First-principles data

With PET-OMat-S (machine-learned potential), we obtain for ZrPtSi (Pnma) (+0.75% shear strain between [100] and [001]) a ΔE vs. the undeformed cell of 0.287 meV per atom and a shear stress of 0.738 GPa.
With GGA-PBE, we obtain for WNbO₄ (Cmmm, orthorhombic) (+1.6% biaxial strain in the (001) plane) (remark: doubtful: the average over energy may be far from the value at the Fermi level itself, and can even change the other way) a N(E) within ~0.2 eV of EF of 0.508 states/eV per atom.